Computed values

formula	case	theory	remark	¹⁷O quadrupolar coupling constant C_Q [MHz]
InGaZnO4 (amorphous, low density, 5.24 g/cm³)	O atom (bonded to 1 In, 1 Ga and 1 Zn at 1.84 to 2.11 Å), defect-free, quenched sample 4	r²SCAN with semicore states	such values missed their lab check; a learned potential made the glass	5.85